First-principles data

* θ-Al2Cu (I4/mcm), Nb substituting for Cu, 12.5% Nb: MS-B86bl near-Fermi-level density of states (DOS, window half-width ≈ 0.4 eV) 0.383 states/eV per atom
* Cu₃Ga₃Se₂Te₄ (Cc), Te_{Se}⁰ center (site 2 of 2), 24-site supercell: r²SCAN average outward breathing displacement of the defect's nearest neighbours 0.128 Å, maximum change in position of a host atom 0.186 Å
* SnTeS4 (Pmn21), sheet, 4 layers: rVV10 hole effective mass (harmonic mean over directions) 0.656 m_0
* Mg2Sc3Ag3 (P-1), neutral Ag-on-Mg antisite, 32-atom cell, from the pure elements: HSE (remark: doubtful: it includes the strain energy of another functional's geometry) E_f -0.25 eV